DFT results

* Ni2Al3 (P-3m1), dissolved Sc, rich limits set by the pure elements or spontaneous vacancies, ignoring other compounds: r²SCAN (remark: this method missed its lab check; may not be converged with the cell's size; this route is in doubt) equilibrium activation energy Q for diffusion via Ni vacancies in the Ni-rich limit, measured from its lowest-energy site 6.74 eV, Al-rich equilibrium activation enthalpy of diffusion via V_Ni, with its most stable site as the zero of energy 2.48 eV
* Ni₃Si (Pm3̄m), Na in solid solution, rich limits set by the pure elements or spontaneous vacancies, ignoring other compounds: r²SCAN (remark: this method missed its lab check; this route is in doubt) equilibrium activation energy Q for diffusion via Ni vacancies in the Ni-rich limit, measured from its lowest-energy site 3.22 eV, Si-rich equilibrium activation enthalpy of diffusion via V_Ni, with its most stable site as the zero of energy 1.83 eV
* NiSi₂ (Fm3̄m), Ir in solid solution, rich limits set by the pure elements or spontaneous vacancies, ignoring other compounds: RPBE on r2SCAN geometries (remark: the same calculation in r2SCAN missed its lab check; this route is in doubt) equilibrium activation energy Q for diffusion via Ni vacancies in the Ni-rich limit, measured from its lowest-energy site 6.41 eV, Si-rich equilibrium activation enthalpy of diffusion via V_Ni, with its most stable site as the zero of energy 5.26 eV
* Ni2Si (Pnma), dissolved Be, rich limits set by the pure elements or spontaneous vacancies, ignoring other compounds: r²SCAN (remark: this method missed its lab check) equilibrium activation energy Q for diffusion via Ni vacancies in the Ni-rich limit, measured from its lowest-energy site 4.19 eV, Si-rich equilibrium activation enthalpy of diffusion via V_Ni, with its most stable site as the zero of energy 1.45 eV